According to r²SCAN, orthorhombic InTiSc$_2$ [Cmcm, orthorhombic] has a magnitude of C$_Q$(Ti) of 13.6 MHz, a highest Ti NQR frequency of 2.91 MHz, a principal EFG component V$_{zz}$ at the In site of -0.80 ×10²¹ V/m², an asymmetry parameter of the electric field gradient at In of 0.69, a magnitude of C$_Q$(In) of 15.0 MHz and a highest In NQR frequency of 2.40 MHz. According to r2SCAN+U, monoclinic TaCeSr$_2$O$_6$ [P2$_1$/c, monoclinic] has a magnitude of C$_Q$(Ta) of 374 MHz and a highest Ta NQR frequency of 75.7 MHz.